## LaCuO3 (space group R-3c), ion: O, by: vacancy, directions: 3
a search for hops corrected in HSE06 (with a learned potential, which alone relaxed some or all structures) results
HSE06 hybrid-functional 3D percolation barrier for oxygen vacancy hopping: 0.68 eV

## La2UO6 (space group Immm)
a search for hops corrected in HSE06 (with a learned potential, which alone relaxed some or all structures) results
remark: here with no correction for the supercell's size
HSE06 hybrid-functional 3D percolation barrier for oxygen vacancy hopping: 1.58 eV